| formula | symmetry | method | result |
|---|---|---|---|
| Mg₃IrGa₃ | C2/m | r²SCAN | absorptive part of the interband relative permittivity at 0.5 eV 104; absorptive part of the interband relative permittivity at 0.75 eV 57; absorptive part of the interband relative permittivity at 1 eV 37; absorptive part of the interband relative permittivity at 1.25 eV 27; absorptive part of the interband relative permittivity at 1.5 eV 23; absorptive part of the interband relative permittivity at 2 eV 16 |
| Sc₂Cr₄Ni₃C₃ | C2/c | r²SCAN | heat of formation -0.25 eV atom⁻¹ |